According to DFT-PBEsol, Sc3TiW6Si8 (space group P21) has a bulk elastic modulus of 198 GPa.
According to DFT-PBEsol, Sc$_{2}$WCoOs$_{4}$B$_{2}$ (space group P4/mbm, No. 127) has a bulk elastic modulus of 285 GPa.